First-principles data

At the rev-vdW-DF2 level, splitting of chemisorbed MoOBr2 into adsorbed MoOBr and a bromine adatom on Si-terminated Mo5Si3(110) shows a length of the breaking Mo-Br bond in the transition state of 3.58 angstrom, an imaginary frequency of the transition state (magnitude, rigid slab) of 21 cm-1, a net atomic Bader charges summed over the adsorbate in the transition state of -1.17 e and a ΔZPE‡ (forward) of -0.03 eV.